[DFT (r2SCAN)] BaMgB2O5 (No. 5), (100) in-plane biaxial strain of +1%: theoretical Eg = 4.99 eV
[DFT (PBEsol)] Cu3Au-type MnZn3 (remark: not the ground state): theoretical Eg = 0.00 eV
[MN15] Al5As4Sb (No. 44), lattice fixed to that of Ga5As4Sb: theoretical Eg = 2.82 eV
[r2SCANh] Sr2ScO3Cl (No. 129), [110] axis strained by +3%, remaining dimensions unchanged: theoretical Eg = 5.32 eV
[B1WC] HgGaBr4 (P-1): theoretical Eg = 3.41 eV
[SCAN+rVV10] MgZnSe2 (No. 115), at a pressure of 3 GPa: theoretical Eg = 2.58 eV
[PBEsol+D3(BJ)] MgZn2SeTe2 (No. 44), lattice fixed to that of CdZn2SeTe2: theoretical Eg = 1.37 eV
[hybrid DFT (HSE06)] MgCdZnTe3 (No. 44): theoretical Eg = 2.13 eV